r²SCAN with HSE06 band edges run on orthorhombic Si2ON2 in #36, substitutional Cu impurity at the Si site finished: number of unpaired electrons in the +1 charge state = 2, number of unpaired electrons in the 0 charge state = 3, number of unpaired electrons in the -1 charge state = 2, number of unpaired electrons in the -2 charge state = 1, number of unpaired electrons in the -3 charge state = 0.00
r²SCAN with HSE06 band edges run on rhombohedral ZnAlPSe in #160, Zn vacancy (remark: further charges may be stable) finished: number of unpaired electrons in the -1 charge state = 1, number of unpaired electrons in the -2 charge state = 0.00
r²SCAN+rVV10 with HSE06 band edges run on 2H-WSe2, substitutional Ir impurity at the W site (remark: further charges may be stable) finished: number of unpaired electrons in the +1 charge state = 0.00, number of unpaired electrons in the 0 charge state = 1, number of unpaired electrons in the -1 charge state = 0.00
r²SCAN+rVV10 with HSE06 band edges run on zinc-blende InAs in #216, substitutional Ge impurity at the As site finished: number of unpaired electrons in the 0 charge state = 1, number of unpaired electrons in the -1 charge state = 0.00